Simulation summary

An isolated sheet of TiSSe (keeping the SnSSe lattice) was studied in HSE06 hybrid DFT, where its calculated minimum vertical band gap equals 1.072 eV.

Within MS2, ZrTi3O8 (space group No. 115) (uniaxial strain ε = -0.75% along [110]) is found to have a calculated minimum vertical band gap of 2.654 eV.